{"compound": "Mo(110), with half a layer of O in threefold hollows (2×1)", "system": "surface Mo atom (bonded to H, O and 10 Mo, and to C of the adsorbate; 1.0 Å below the adsorbate-free surface's top heavy atom) beside intact adsorbed GaMe3, coverage 0.89 per nm²", "method": "RPBE ΔSCF on r2SCAN+rVV10 geometries", "remark": "its lab check passed, but had no case like this; at best metastable, as a reacted form is lower", "Mo 3d5/2 core-level binding energy (CLBE, Fermi-level reference, aligned to one measured peak) [eV]": 228.13, "E_B(Mo 3d5/2) − E_B(substrate Mo 3d5/2) [eV]": 0.24}